the Rb2AgCl7 (0 1 0) surface [C2/m, No. 12] (6.9 Å film) was studied in r2SCAN+D3(BJ)-ATM, where its E_vac − E_CBM equals 6.15 eV.
Within GGA-PBEsol, Pd3Zn2O8 [C2/m, No. 12] is found to have a calculated maximum gap around the Fermi energy of 0.952 eV and a calculated highest occupied to lowest unoccupied eigenvalue gap of 0.952 eV.
The (001) surface of AgBS2 [C2/c] (11.6 Å film) was studied in PBEsol+D3(BJ) (remark: doubtful: it includes the strain energy of another functional's geometry), where its surface energy γ equals 0.61 J/m².
Within BLYP, the Ti5VGa6 (0 0 1) surface [Immm, No. 71] (17.5 Å film) is found to have a DOS near EF (about ±0.2 eV) of 0.739 states/eV per atom.